Computed values

LAK on r²SCAN geometries run on amorphous-phase Ga2O3, O atom (bonded to 3 Ga; 3.06 Å from the defect) at an O vacancy (charge 0; the missing O was bonded to 3 Ga; nearest metals Ga at 1.4 Å, Ga at 1.7 Å, Ga at 2.3 Å, Ga at 3.3 Å and Ga at 3.4 Å) (remark: such values missed their lab check; a learned potential made the glass; includes a lasting rearrangement of the glass) finished: ¹⁷O quadrupolar coupling constant C_Q = 4.62 MHz
HSE06 on r²SCAN geometries run on a-GaZnO (Ga:Zn = 5:1), O atom (neighbours Ga at 1.83 Å (which has 4 O), Ga at 1.88 Å (4 O), Ga at 1.99 Å (6 O); 2.36 Å from the defect) at interstitial H (charge -1; as H on metal; nearest metals Zn at 1.6 Å, Ga at 1.7 Å, Ga at 3.0 Å, Ga at 3.1 Å and Ga at 3.6 Å) (remark: such values missed their lab check; a learned potential made the glass; usually not the lowest form at this charge) finished: ¹⁷O quadrupolar coupling constant C_Q = 6.53 MHz, EFG asymmetry parameter η = 0.49
LAK on r²SCAN geometries run on amorphous In-Zn oxide (In:Zn = 2:1), O atom (bonded to 4 In; 2.97 Å from the defect) at interstitial H (charge -1; as H on metal; nearest metals In at 1.8 Å, In at 1.9 Å, Zn at 2.6 Å, In at 3.2 Å and Zn at 3.5 Å) (remark: such values missed their lab check; a learned potential made the glass; usually not the lowest form at this charge) finished: ¹⁷O quadrupolar coupling constant C_Q = 1.26 MHz
r²SCAN with semicore states run on a-InGaO (In:Ga = 1:2), O atom (bonded to 3 In and 1 Ga at 1.89 to 2.23 Å), defect-free, quenched sample 6 (remark: such values missed their lab check; a learned potential made the glass) finished: ¹⁷O quadrupolar coupling constant C_Q = 1.33 MHz
r2SCAN run on a-InZnO (In:Zn = 1:1), O atom (bonded to 4 In; 3.37 Å from the defect) at an O vacancy holding one H (charge +1; as H on metal; the missing O was bonded to 2 In and 2 Zn; nearest metals Zn at 1.9 Å, In at 2.1 Å, Zn at 2.6 Å, In at 3.0 Å and In at 3.6 Å) (remark: such values missed their lab check; a learned potential made the glass) finished: ¹⁷O quadrupolar coupling constant C_Q = -2.51 MHz, EFG asymmetry parameter η = 0.56
r2SCAN run on a-GaZnO (Ga:Zn = 1:2), O atom (bonded to 3 Zn; 3.68 Å from the defect) at interstitial H (charge +1; as a hydroxyl; nearest metals Zn at 2.3 Å, Zn at 2.4 Å, Ga at 2.5 Å, Zn at 2.8 Å and Zn at 3.0 Å) (remark: such values missed their lab check; a learned potential made the glass) finished: ¹⁷O quadrupolar coupling constant C_Q = 5.01 MHz, EFG asymmetry parameter η = 0.71
LAK on r²SCAN geometries run on a-InZnO (In:Zn = 5:1), O atom (bonded to 3 In and 1 Zn; 2.94 Å from the defect) at an O vacancy (charge 0; the missing O was bonded to 1 In and 2 Zn; nearest metals Zn at 1.6 Å, Zn at 1.6 Å, In at 1.8 Å, In at 3.1 Å and In at 3.6 Å) (remark: such values missed their lab check; a learned potential made the glass) finished: ¹⁷O quadrupolar coupling constant C_Q = 1.94 MHz
HSE06 on r²SCAN geometries run on a-GaZnO (Ga:Zn = 1:5), O atom (bonded to 4 Zn; 2.53 Å from the defect) at an O vacancy holding two H (charge 0; as two H on metals; the missing O was bonded to 4 Zn; nearest metals Zn at 1.6 Å, Zn at 2.1 Å, Zn at 2.1 Å, Zn at 2.7 Å and Zn at 3.5 Å) (remark: such values missed their lab check; a learned potential made the glass; includes a lasting rearrangement of the glass) finished: ¹⁷O quadrupolar coupling constant C_Q = -2.33 MHz
LAK on r²SCAN geometries run on a-InGaO (In:Ga = 2:1), O atom (neighbours In at 2.08 Å (which has 5 O), In at 2.12 Å (5 O), In at 2.18 Å (5 O), In at 2.61 Å (6 O); 2.58 Å from the defect) at interstitial H (charge -1; as H on metal; nearest metals In at 1.9 Å, In at 1.9 Å, Ga at 2.3 Å, In at 3.2 Å and Ga at 3.3 Å) (remark: such values missed their lab check; a learned potential made the glass; usually not the lowest form at this charge) finished: ¹⁷O quadrupolar coupling constant C_Q = 3.42 MHz, EFG asymmetry parameter η = 0.68
r²SCAN with semicore states run on a-InGaO (In:Ga = 3:1), O atom (bonded to 3 In at 2.02 to 2.10 Å), defect-free, quenched sample 6 (remark: such values missed their lab check; a learned potential made the glass) finished: ¹⁷O quadrupolar coupling constant C_Q = 6.66 MHz
HSE06 on r²SCAN geometries run on amorphous oxide with a metal composition of In:Ga:Zn = 10:1:1, O atom (bonded to 4 In; 1.64 Å from the defect) at an O vacancy (charge +2; the missing O was bonded to 4 In; nearest metals In at 2.1 Å, In at 2.2 Å, In at 2.5 Å, In at 2.7 Å and In at 3.0 Å) (remark: such values missed their lab check; a learned potential made the glass; includes a lasting rearrangement of the glass) finished: ¹⁷O quadrupolar coupling constant C_Q = 3.87 MHz
LAK on r²SCAN geometries run on amorphous oxide with a metal composition of In:Ga:Zn = 1:1:2, O atom (bonded to 2 In and 1 Zn; 3.41 Å from the defect) at an O vacancy holding two H (charge +2; as one H on metal and a hydroxyl; the missing O was bonded to 2 In and 2 Zn; nearest metals Zn at 1.9 Å, In at 2.2 Å, In at 2.5 Å, Zn at 2.6 Å and Ga at 3.3 Å) (remark: such values missed their lab check; a learned potential made the glass) finished: ¹⁷O quadrupolar coupling constant C_Q = 3.81 MHz
HSE06 on r²SCAN geometries run on amorphous oxide with a metal composition of In:Ga:Zn = 2:1:3, O atom (bonded to 4 Zn; 2.97 Å from the defect) at interstitial H (charge -1; as H on metal; nearest metals Zn at 1.7 Å, Zn at 1.7 Å, Zn at 2.5 Å, Zn at 2.7 Å and In at 3.0 Å) (remark: such values missed their lab check; a learned potential made the glass; usually not the lowest form at this charge; includes a lasting rearrangement of the glass) finished: ¹⁷O quadrupolar coupling constant C_Q = -2.88 MHz
r2SCAN run on amorphous oxide with a metal composition of In:Ga:Zn = 2:1:2, O atom (bonded to 2 In and 1 Ga; 3.02 Å from the defect) at an O vacancy holding one H (charge -1; as H on metal; the missing O was bonded to 1 In, 1 Ga and 1 Zn; nearest metals Ga at 1.8 Å, Zn at 1.9 Å, Zn at 2.5 Å, In at 2.7 Å and Ga at 3.6 Å) (remark: such values missed their lab check; a learned potential made the glass; it may ionize in a larger cell; metals trap two of the electrons, and in HSE06 such forms are almost never as stable as charge +1) finished: ¹⁷O quadrupolar coupling constant C_Q = 5.35 MHz, EFG asymmetry parameter η = 0.22
HSE06 on r²SCAN geometries run on a-InZnO (In:Zn = 1:5), O atom (bonded to 1 In and 3 Zn; 2.53 Å from the defect) at an O vacancy (charge +2; the missing O was bonded to 1 In and 3 Zn; nearest metals Zn at 1.7 Å, Zn at 1.9 Å, Zn at 2.5 Å, In at 2.7 Å and Zn at 3.3 Å) (remark: such values missed their lab check; a learned potential made the glass; includes a lasting rearrangement of the glass) finished: ¹⁷O quadrupolar coupling constant C_Q = 3.41 MHz
r²SCAN with semicore states run on amorphous InGaZnO4 (cooled at 3 K/ps), O atom (bonded to 1 In, 1 Ga and 1 Zn at 1.80 to 2.12 Å), defect-free, quenched sample 6 (remark: such values missed their lab check; a learned potential made the glass) finished: ¹⁷O quadrupolar coupling constant C_Q = 4.72 MHz